First-principles data

| Crystal | System | Functional | Result |
|---|---|---|---|
| centrosymmetric orthorhombic (Pbcn) HfO$_{2}$ with Al dopants on 6.25% of the metal sites and dopant-compensating vacancies on 1.56% of the O sites | clamped to the polar phase's (001) plane at 0% biaxial strain, in its own lowest orientation, one quasi-random Hf30Al2O63 cell | r2SCAN+rVV10 | volume per cation site 36.17 Å³; mean in-plane stress (positive if tensile) 5.4 GPa |
| cation-codoped polar orthorhombic HfO$_{2}$ containing Si (3.12% of cation sites) and Sn (3.12% of cation sites) | stress-free, one quasi-random Hf30SiSnO64 cell | r2SCAN+rVV10 | volume per cation site 33.04 Å³; mean polar displacement of the anions from their fluorite sites 0.254 Å |